Computed values

Zr4V4SiGe3 (space group I4mm)
functional: DFT-PBEsol
bulk modulus B: 163 GPa

ordered Ga0.2Al0.8P0.2Sb0.8 (space group R3m)
functional: DFT (r2SCAN)
enthalpy of formation: -0.30 eV per atom